First-principles data

Hf2GeSiO8 (C2/m) by BEEF-vdW → conduction-band effective mass 0.40 m₀
CdGa4Sb4Se (R3m, #160) by r²SCAN → conduction-band effective mass 0.03 m₀
Ba2CaSe3 (P-3m1) by N12 → conduction-band effective mass 0.41 m₀
B4NP2As (Pm, #6) by DFT-LDA (remark: doubtful: the gap is so narrow that the bands may be inverted) → conduction-band effective mass 0.51 m₀
Hg2SnSiP4 (I-4) by DFT-LDA → conduction-band effective mass 0.05 m₀
Al3TaO7 (C2221, #20) by r2SCAN+rVV10 → conduction-band effective mass 1.09 m₀
ordered Bi2Te2.25S0.75 (Pm, #6) by rVV10 → conduction-band effective mass 0.23 m₀
Rb2MgI2Cl2 (I4/mmm, #139) by r²SCAN → conduction-band effective mass 0.38 m₀
MgZn5Te6 (Pmm2, #25) by r²SCAN → conduction-band effective mass 0.13 m₀
Ba2SrMgS4 (P2/m, #10) by HSE → conduction-band effective mass 0.45 m₀
Ge6STe5 (C2/m, #12) by GGA-PBEsol (remark: doubtful: the gap is so narrow that the bands may be inverted) → conduction-band effective mass 0.04 m₀
In3Ga3S3Te2Se (P31m, #157) by rVV10 → conduction-band effective mass 0.79 m₀
Be4IrAl (F-43m, #216) by MS-B86bl → conduction-band effective mass 0.22 m₀
SnSi5C6 (P3m1, #156) by r²SCAN → conduction-band effective mass 0.46 m₀
ZrAs2O6F2 (P-3m1, #164) by optB86b-vdW → conduction-band effective mass 0.63 m₀
Au2MgSiTe4 (I-4, #82) by HSE → conduction-band effective mass 0.09 m₀
CdSb2S4 (C2/m, #12) by HSE06+D3(BJ) → conduction-band effective mass 0.31 m₀
LiZrRuSb (F-43m, #216) by HSE → conduction-band effective mass 0.51 m₀
Mg2ZrTi3O10 (Cm, #8) by r²SCAN (remark: doubtful) → conduction-band effective mass 2.75 m₀
Ag2AlBSe4 (I-4, #82) by mBEEF → conduction-band effective mass 0.17 m₀
HgZn2Se3 (Cc, #9) by r²SCAN → conduction-band effective mass 0.08 m₀
Al2Hf2O7 (C2/m, #12) by r2SCAN+D3(BJ)-ATM → conduction-band effective mass 0.61 m₀
Au3NbS3Te (R3m) by revTPSS → conduction-band effective mass 0.28 m₀
Mg2SbAsO6 (Cmcm) by DFT-LDA → conduction-band effective mass 0.81 m₀
NaKCd2As2 (P4mm) by mTASK → conduction-band effective mass 0.25 m₀
CsCaAs (P4/nmm, #129) by WC → conduction-band effective mass 0.21 m₀
In3Ga2P2Sb3 (C2, #5) by HISS → conduction-band effective mass 0.07 m₀
K3ScNb2O8 (P-3m1, #164) by r2SCAN+D3(BJ)-ATM → conduction-band effective mass 1.04 m₀
Mg2CdZn3Se6 (P3m1, #156) by r²SCAN → conduction-band effective mass 0.15 m₀
Rb2K2CdP2 (R-3m, #166) by GGA-PBEsol → conduction-band effective mass 0.26 m₀
CsKCd2SPo2 (Cm, #8) by GGA-PBEsol → conduction-band effective mass 0.13 m₀
Ba2CaSrTaNbO9 (P3m1, #156) by N12 → conduction-band effective mass 0.95 m₀